Calculated properties

crystal	system	functional	remark	result
the CsCl-type RuAl(110) / 3.2 N atoms per nm² / CsCl-type RuAl(110) junction	listed from the bottom up, close-packed rows parallel	PBEsol + Landauer transport	the same calculation in r2SCAN missed its lab check on sharp joins of pure metals; an idealized interface; a lower structure may exist	RA 0.447 fΩ m²; mean electron reflectance 37.9 %; Landauer conductance per unit cross-sectional area 0.8474 ×10¹⁵ S/m²
the asymmetric 52.2° grain boundary (5 -11 3)/(-5 -9 7) (Σ31) in fcc Ir	-	PBEsol + Landauer transport	the same calculation in r2SCAN missed its lab check	RA 0.572 fΩ m²; 1 − T̄ for electrons incident from the (5 -11 3) grain (T̄ = mean transmission probability) 54.4 %; 1 − T̄ for electrons incident from the (-5 -9 7) grain (T̄ = mean transmission probability) 52.5 %; Landauer conductance per unit cross-sectional area 0.9335 ×10¹⁵ S/m²
Mo substituting for Si at the asymmetric 60° grain boundary (-9 3 4)/(-5 -1 20) in C11b MoSi2	most stable configuration found, antisite areal density 1.66 nm⁻²	r²SCAN + Landauer transport	this method missed its lab check on pure metals' clean boundaries; a lower structure may exist; sensitive to the cell, as the crystal has few channels	RA 19.7 fΩ m²; 1 − T̄ for electrons incident from the (-9 3 4) grain (T̄ = mean transmission probability) 69.1 %; 1 − T̄ for electrons incident from the (-5 -1 20) grain (T̄ = mean transmission probability) 73.7 %; Landauer conductance per unit cross-sectional area 0.03629 ×10¹⁵ S/m²
metal-to-metal interface of fcc Cu(111) with an interfacial S dose of 7.5 × 10¹⁴ at/cm²	listed from the bottom up, close-packed rows parallel, the two leads twinned	r²SCAN + Landauer transport	this method missed its lab check on sharp joins of pure metals; an idealized interface; a lower structure may exist	RA 0.894 fΩ m²; mean electron reflectance 49.9 %; Landauer conductance per unit cross-sectional area 0.5585 ×10¹⁵ S/m²